{"formula": "CsCl-type MgY", "case": "relaxed from Pmma", "xc": "RPBE", "transverse sound velocity vt of the polycrystalline aggregate [km/s]": 2.649, "Debye temperature from elastic constants [K]": 286.7}
{"formula": "CsCl-type ruthenium monosilicide", "xc": "PBEsol", "transverse sound velocity vt of the polycrystalline aggregate [km/s]": 3.687, "Debye temperature from elastic constants [K]": 530.9}
{"formula": "ordered AlP0.25As0.75", "sg": "Pmm2", "xc": "PBE", "transverse sound velocity vt of the polycrystalline aggregate [km/s]": 3.549, "Debye temperature from elastic constants [K]": 413.6}
{"formula": "In4P3As", "sg": "I-42m", "xc": "PBEsol", "transverse sound velocity vt of the polycrystalline aggregate [km/s]": 2.484, "Debye temperature from elastic constants [K]": 278.3}
{"formula": "cadmium pyrophosphate", "sg": "C2/m", "xc": "PBE", "transverse sound velocity vt of the polycrystalline aggregate [km/s]": 2.864, "Debye temperature from elastic constants [K]": 407.2}
{"formula": "Mg3SSe2", "sg": "Imm2", "xc": "LDA", "transverse sound velocity vt of the polycrystalline aggregate [km/s]": 2.437, "Debye temperature from elastic constants [K]": 280.1}
{"formula": "ordered PbZr0.5Ti0.5O3", "sg": "P4mm", "xc": "r²SCAN", "transverse sound velocity vt of the polycrystalline aggregate [km/s]": 2.433, "Debye temperature from elastic constants [K]": 337.9}
{"formula": "FeIP", "sg": "Pmn21", "xc": "PBEsol", "transverse sound velocity vt of the polycrystalline aggregate [km/s]": 3.233, "Debye temperature from elastic constants [K]": 411.3}
{"formula": "O4SnTe", "sg": "Cmmm", "xc": "PBE", "transverse sound velocity vt of the polycrystalline aggregate [km/s]": 3.222, "Debye temperature from elastic constants [K]": 448.2}